- CaMg2MnSe4 in No. 69: r2SCAN largest on-site spin moment 4.483 Bohr magnetons
- RaAs3 in No. 12, Rb replacing Ra, substitution level 1/8: r2SCAN a 10.49 angstrom, lattice constant b 7.847 angstrom, unit cell dimension c 6.299 angstrom, avg. dopant–NN distance (10 neighbors) 3.625 angstrom, per-atom volume change ΔV/V_0 0.022 %
- TaMoS2Se2 in No. 10: r2SCAN+SOC computed bandgap energy 0.0 eV
- Na4Ag2I5Cl in No. 12: PBEsol E_f -1.1 eV/atom
- PdSiS2Se in No. 12, Bi replacing Se, substitution level 1/6: rVV10 total spin moment per cell 1 Bohr magnetons, largest on-site spin moment 0.168 Bohr magnetons
- Nb7C3N4 in No. 187: r2SCAN-L density of electronic states g(E) within roughly 0.4 eV on either side of the Fermi level 0.473 states/eV per atom
- Ti8AlSb2 in No. 12, (100)-oriented surface, slab thickness = 13.3 Å: PBEsol density of electronic states g(E) within roughly 0.2 eV on either side of the Fermi level 1.286 states/eV per atom
- double perovskite Ba2NiMoO6: PBEsol magnetic moment per atom 0.2 Bohr magnetons per atom